{"formula": "RuTiO₄", "sg": "#113", "xc": "MACE-MPA-0 (machine-learned potential)", "Hill-averaged shear modulus G_H [GPa]": 66.85, "VRH-averaged elastic modulus E [GPa]": 181.3, "second-order elastic constant C11 [GPa]": 251.4, "second-order elastic constant C12 [GPa]": 205.0, "second-order elastic constant C13 [GPa]": 169.3, "second-order elastic constant C33 [GPa]": 299.4}
{"formula": "In₃PSb₂", "sg": "#44", "xc": "PET-OMat-S (machine-learned potential)", "Hill-averaged shear modulus G_H [GPa]": 22.15, "VRH-averaged elastic modulus E [GPa]": 56.79, "Poisson's ratio (Hill)": 0.282, "Vickers hardness (empirical model) [GPa]": 3.344, "polycrystalline longitudinal elastic wave velocity v_l [km/s]": 3.740, "S-wave velocity of the polycrystalline material [km/s]": 2.061}
{"formula": "GaIn₃Se₄", "sg": "#6", "xc": "PET-OMat-S+D3(BJ) (machine-learned potential)", "Hill-averaged shear modulus G_H [GPa]": 15.51, "VRH-averaged elastic modulus E [GPa]": 39.17, "highest Γ-point phonon frequency of the simulation cell [cm^-1]": 250.6, "ΔE_mix vs. R3m InSe and R3m GaSe [meV/atom]": 12.21}
{"formula": "Bi₂Pt₂ScLu", "sg": "#160", "xc": "DFT-PBE", "Hill-averaged shear modulus G_H [GPa]": 40.47, "VRH-averaged elastic modulus E [GPa]": 106.3, "second-order elastic constant C11 [GPa]": 150.2, "second-order elastic constant C12 [GPa]": 68.02, "second-order elastic constant C13 [GPa]": 66.03, "second-order elastic constant C33 [GPa]": 152.6}
{"formula": "Ga₂In₃P₃As₂", "sg": "#44", "xc": "PET-MAD-S 1.6 (machine-learned potential)", "Hill-averaged shear modulus G_H [GPa]": 34.86, "VRH-averaged elastic modulus E [GPa]": 88.73}
{"formula": "Mo3SSe3Te2", "sg": "Cm", "xc": "MACE-MPA-0+D3(BJ) (machine-learned potential)", "Hill-averaged shear modulus G_H [GPa]": 22.59, "VRH-averaged elastic modulus E [GPa]": 58.95, "Poisson's ratio (Hill)": 0.305}
{"formula": "InAl₃P₄", "sg": "#215", "xc": "PBE+D4", "Hill-averaged shear modulus G_H [GPa]": 42.31, "VRH-averaged elastic modulus E [GPa]": 108.5, "ΔE_mix vs. F4̄3m InP and F4̄3m AlP [meV/atom]": 10.37, "Poisson's ratio (Hill)": 0.282, "Vickers hardness (empirical model) [GPa]": 6.388, "polycrystalline longitudinal elastic wave velocity v_l [km/s]": 6.706}
{"formula": "Ni₂Co₂Fe", "sg": "#139", "xc": "MEAM (force field)", "Hill-averaged shear modulus G_H [GPa]": 84.93, "VRH-averaged elastic modulus E [GPa]": 225.6, "second-order elastic constant C11 [GPa]": 349.9, "second-order elastic constant C12 [GPa]": 82.07, "second-order elastic constant C13 [GPa]": 207.6, "second-order elastic constant C33 [GPa]": 302.9}
{"formula": "B3 aluminium antimonide", "measured": "shear modulus 31.1 GPa (zincblende, isotropic polycrystal average), Young's modulus 83 GPa (polycrystal, 298 K), C11 87.65 GPa, C12 43.4 GPa (single crystal, 300 K), C44 41.6 GPa (cubic ZnS structure), Poisson's ratio 0.33 (zincblende)", "xc": "DFT-r2SCAN", "Hill-averaged shear modulus G_H [GPa]": 32.29, "VRH-averaged elastic modulus E [GPa]": 81.24, "second-order elastic constant C11 [GPa]": 86.08, "second-order elastic constant C12 [GPa]": 40.88, "second-order elastic constant C44 [GPa]": 41.01, "Poisson's ratio (Hill)": 0.258}
{"formula": "SnZnPAs", "sg": "#9", "xc": "DFT-PBE", "Hill-averaged shear modulus G_H [GPa]": 34.79, "VRH-averaged elastic modulus E [GPa]": 87.31, "Poisson's ratio (Hill)": 0.255, "polycrystalline longitudinal elastic wave velocity v_l [km/s]": 4.653, "S-wave velocity of the polycrystalline material [km/s]": 2.669}
{"formula": "Al4SnSiO10", "sg": "Amm2", "xc": "DFT-r2SCAN", "Hill-averaged shear modulus G_H [GPa]": 100.3, "VRH-averaged elastic modulus E [GPa]": 259.5, "highest Γ-point phonon frequency of the simulation cell [cm^-1]": 937.1, "Poisson's ratio (Hill)": 0.294, "polycrystalline longitudinal elastic wave velocity v_l [km/s]": 8.960, "S-wave velocity of the polycrystalline material [km/s]": 4.842}
{"formula": "Sn₄In₃AlSr₄", "sg": "#156", "xc": "PET-MAD-S 1.6 (machine-learned potential)", "Hill-averaged shear modulus G_H [GPa]": 23.40, "VRH-averaged elastic modulus E [GPa]": 58.07, "highest Γ-point phonon frequency of the simulation cell [cm^-1]": 252.2, "ΔE_mix vs. P63/mmc SrInSn and P63/mmc SrAlSn [meV/atom]": 6.531, "Poisson's ratio (Hill)": 0.241, "polycrystalline longitudinal elastic wave velocity v_l [km/s]": 3.578}
{"formula": "NbTaAg₂O₆", "sg": "#146", "xc": "SevenNet-l3i5 (machine-learned potential)", "Hill-averaged shear modulus G_H [GPa]": 21.88, "VRH-averaged elastic modulus E [GPa]": 62.11, "second-order elastic constant C11 [GPa]": 185.4, "second-order elastic constant C12 [GPa]": 111.6, "second-order elastic constant C13 [GPa]": 93.54, "second-order elastic constant C33 [GPa]": 187.4}
{"formula": "Au₂AgNaF₈", "sg": "#97", "xc": "PET-MAD-S 1.6 (machine-learned potential)", "Hill-averaged shear modulus G_H [GPa]": 16.65, "VRH-averaged elastic modulus E [GPa]": 44.32, "highest Γ-point phonon frequency of the simulation cell [cm^-1]": 547.9, "ΔE_mix vs. I4/mcm AgAuF₄ and I4/mcm NaAuF₄ [meV/atom]": 0.015, "Poisson's ratio (Hill)": 0.331, "polycrystalline longitudinal elastic wave velocity v_l [km/s]": 3.173}
{"formula": "TiSc₃N₄", "sg": "#221", "xc": "SevenNet-0 (machine-learned potential)", "Hill-averaged shear modulus G_H [GPa]": 100.4, "VRH-averaged elastic modulus E [GPa]": 259.2, "highest Γ-point phonon frequency of the simulation cell [cm^-1]": 439.2, "ΔE_mix vs. Fm3̄m ScN and Fm3̄m TiN [meV/atom]": 13.50, "Poisson's ratio (Hill)": 0.291, "polycrystalline longitudinal elastic wave velocity v_l [km/s]": 8.699}
{"formula": "CdPbSe₂", "sg": "#166", "xc": "PET-OMAD-S (machine-learned potential)", "Hill-averaged shear modulus G_H [GPa]": 24.06, "VRH-averaged elastic modulus E [GPa]": 63.29, "second-order elastic constant C11 [GPa]": 85.15, "second-order elastic constant C12 [GPa]": 41.02, "second-order elastic constant C13 [GPa]": 43.28, "second-order elastic constant C33 [GPa]": 88.77}
{"formula": "In4GaAlP6", "sg": "Cm", "xc": "PET-OMAD-S (machine-learned potential)", "Hill-averaged shear modulus G_H [GPa]": 34.18, "VRH-averaged elastic modulus E [GPa]": 88.21, "highest Γ-point phonon frequency of the simulation cell [cm^-1]": 399.9, "Poisson's ratio (Hill)": 0.290, "Vickers hardness (empirical model) [GPa]": 5.162, "polycrystalline longitudinal elastic wave velocity v_l [km/s]": 5.156}
{"formula": "Zn₂GeSiN₄", "sg": "#7", "xc": "PET-OMat-S (machine-learned potential)", "Hill-averaged shear modulus G_H [GPa]": 104.5, "VRH-averaged elastic modulus E [GPa]": 261.8}
{"formula": "Au₂GaInS₆", "sg": "#1", "xc": "PET-MAD-S 1.6 (machine-learned potential)", "Hill-averaged shear modulus G_H [GPa]": 17.77, "VRH-averaged elastic modulus E [GPa]": 43.59, "highest Γ-point phonon frequency of the simulation cell [cm^-1]": 351.2, "ΔE_mix vs. Cc InAuS₃ and Cc GaAuS₃ [meV/atom]": -2.444, "Poisson's ratio (Hill)": 0.227, "polycrystalline longitudinal elastic wave velocity v_l [km/s]": 2.999}
{"formula": "Rh₄SbAs", "sg": "#166", "xc": "PET-OMAD-S (machine-learned potential)", "Hill-averaged shear modulus G_H [GPa]": 57.97, "VRH-averaged elastic modulus E [GPa]": 157.6, "second-order elastic constant C11 [GPa]": 256.0, "second-order elastic constant C12 [GPa]": 149.5, "second-order elastic constant C13 [GPa]": 154.1, "second-order elastic constant C33 [GPa]": 257.4}
{"formula": "SiGeO₄", "sg": "#65", "xc": "SevenNet-l3i5+D3(BJ) (machine-learned potential)", "Hill-averaged shear modulus G_H [GPa]": 157.2, "VRH-averaged elastic modulus E [GPa]": 392.1}
{"formula": "Co₅FeMn₂", "sg": "#12", "xc": "PET-OMat-S (machine-learned potential)", "Hill-averaged shear modulus G_H [GPa]": 74.03, "VRH-averaged elastic modulus E [GPa]": 192.7, "highest Γ-point phonon frequency of the simulation cell [cm^-1]": 345.1, "ΔE_mix vs. R3̄m MnFe₃ and R3̄m MnCo₃ [meV/atom]": -14.71, "Poisson's ratio (Hill)": 0.301, "polycrystalline longitudinal elastic wave velocity v_l [km/s]": 5.593}
{"formula": "Al₂NiCo", "sg": "#51", "xc": "PET-OMat-S (machine-learned potential)", "Hill-averaged shear modulus G_H [GPa]": 48.37, "VRH-averaged elastic modulus E [GPa]": 132.2, "Poisson's ratio (Hill)": 0.366, "polycrystalline longitudinal elastic wave velocity v_l [km/s]": 6.168, "S-wave velocity of the polycrystalline material [km/s]": 2.835, "Debye temperature (elastic) [K]": 417.3}
{"formula": "Li2TaNbO6", "sg": "R3", "xc": "DFT-r2SCAN", "Hill-averaged shear modulus G_H [GPa]": 79.38, "VRH-averaged elastic modulus E [GPa]": 196.6, "ΔE_mix vs. R3c LiTaO₃ and R3c LiNbO₃ [meV/atom]": 1.968, "Poisson's ratio (Hill)": 0.238, "polycrystalline longitudinal elastic wave velocity v_l [km/s]": 6.183, "S-wave velocity of the polycrystalline material [km/s]": 3.624}